Simulation summary

compound	space group	system	functional	density of states N(E) averaged over approximately E_F ± 0.4 eV [states/eV per atom]
PdSe (palladium(II) selenide)	#84	Pd-site Y (site 1 of 3), 1 in 16	r²SCAN	0.195